DFT-PBEsol predicts that the band of the antisymmetric deformation of BH3 bonded to Si (2 modes per cell) at the reacting site after the step B2H6(g) → BH3* + BH3(g) (at an adatom and the nearest rest atom (bare Si and bare Si)) on clean Si(111)-2×2 with adatoms (1.5 nm² cell) (remark: the product may have lower forms) has an intensity-weighted average harmonic wavenumber of 1039 cm⁻¹. r²SCAN+rVV10 gives the band of the scissor of NH2 bonded to Si (the lower in wavenumber of 2 such; 4 modes per cell) on α-cristobalite SiO2(101) with 4.9 NH2 per nm² (1.6 nm² cell) (remark: such values missed their lab check in r2SCAN+rVV10; one of several forms of this termination) an intensity-weighted average harmonic wavenumber of 1560 cm⁻¹ and a harmonic frequency with H replaced by D of 1170 cm⁻¹.